| crystal | space group | theory | remark | formation energy referenced to the P4/mmm phases of BaSrNb2O6 and BaCaNb2O6 [meV per atom] |
|---|---|---|---|---|
| tetragonal ordered Ba0.5Sr0.25Ca0.25NbO3 | No. 139 | MS2 | doubtful: it includes the strain energy of another functional's geometry | 0.544 |